When CrCo3 [Pm-3m, #221] (on the lattice of CrPd3) is calculated with PBEsol+DMFT, the largest persistent d-electron local moment in the paramagnet is 4.446 Bohr magnetons and the largest unscreened (instantaneous) d-shell local moment is 4.517 Bohr magnetons.
We ran PBEsol+DMFT on Cr2Ta2C3 [C2/m] and found that its largest persistent d-electron local moment in the paramagnet is 0.219 Bohr magnetons, its largest unscreened (instantaneous) d-shell local moment is 1.892 Bohr magnetons and its QP mass enhancement is 1.201.
We ran PBEsol+DMFT on V3PtS3Se5 [P3m1, #156] (on the lattice of Sn3PtS3Se5) and found that its largest persistent d-electron local moment in the paramagnet is 1.481 Bohr magnetons, its largest unscreened (instantaneous) d-shell local moment is 2.149 Bohr magnetons and its QP mass enhancement is 2.510.
When Co5Al2 [R-3m] is calculated with PBEsol+DMFT, the largest persistent d-electron local moment in the paramagnet is 1.426 Bohr magnetons, the largest unscreened (instantaneous) d-shell local moment is 1.789 Bohr magnetons and the QP mass enhancement is 3.337.
We ran PBEsol+DMFT on CoNiTe4 [P2/m, #10] and found that its largest persistent d-electron local moment in the paramagnet is 0.076 Bohr magnetons, its largest unscreened (instantaneous) d-shell local moment is 1.326 Bohr magnetons and its QP mass enhancement is 1.120.
We ran PBEsol+DMFT on BaSr2NiO4 [C2/c] (at 2.5 GPa) and found that its largest persistent d-electron local moment in the paramagnet is 1.872 Bohr magnetons and its largest unscreened (instantaneous) d-shell local moment is 1.917 Bohr magnetons.
We ran PBEsol+DMFT on CsCl-type CoGa (+2% uniaxial strain along [001]) and found that its largest persistent d-electron local moment in the paramagnet is 0.210 Bohr magnetons, its largest unscreened (instantaneous) d-shell local moment is 1.371 Bohr magnetons and its QP mass enhancement is 1.519.
We ran PBEsol+DMFT on NbMo5 [Cmmm, #65] and found that its largest persistent d-electron local moment in the paramagnet is 0.080 Bohr magnetons, its largest unscreened (instantaneous) d-shell local moment is 1.760 Bohr magnetons and its QP mass enhancement is 1.096.
When Y2Pt3PdSi2 [P3m1, #156] is calculated with PBEsol+DMFT, the largest persistent d-electron local moment in the paramagnet is 0.012 Bohr magnetons, the largest unscreened (instantaneous) d-shell local moment is 0.753 Bohr magnetons and the QP mass enhancement is 1.002.
We ran PBEsol+DMFT on Ba2NiZnAs2 [P-6m2, #187] and found that its largest persistent d-electron local moment in the paramagnet is 0.104 Bohr magnetons, its largest unscreened (instantaneous) d-shell local moment is 0.935 Bohr magnetons and its QP mass enhancement is 1.159.
When Hf2Nb2CN3 [P-3m1] is calculated with PBEsol+DMFT, the largest persistent d-electron local moment in the paramagnet is 0.014 Bohr magnetons, the largest unscreened (instantaneous) d-shell local moment is 1.575 Bohr magnetons and the QP mass enhancement is 1.038.
We ran PBEsol+DMFT on LaMnSi3 [Fmm2, #42] and found that its largest persistent d-electron local moment in the paramagnet is 0.519 Bohr magnetons, its largest unscreened (instantaneous) d-shell local moment is 1.993 Bohr magnetons and its QP mass enhancement is 1.386.